DFT results

CaNb2O6 (space group P42/mnm) by DFT (r2SCAN) (remark: doubtful) => conduction-band effective mass 2.20 m_e
TiMo3CN3 (space group P3m1) by DFT (r2SCAN) => volume 10 Å³ per atom
rock-salt InP (space group Fm-3m) by DFT-PBE => density of states N(E) averaged over approximately E_F ± 0.2 eV 0.556 states/eV per atom, Fermi velocity averaged over the Fermi surface 7.052 10⁵ m/s, shear modulus (VRH average) 35.34 GPa, Young's modulus E in the Hill approximation 91.52 GPa, energy relative to zinc blende 243.8 meV atom⁻¹, Poisson's ratio (Voigt–Reuss–Hill average) 0.295 [measured: InP (F-43m): shear modulus = 34 GPa, Young's modulus = 89 GPa, Poisson's ratio = 0.36]
ordered Ba0.5Ca0.5Hf0.5Zr0.5O3 (space group I-4), (100)-plane biaxial strain: +0.5% by DFT (r2SCAN) => volume 14 Å³ per atom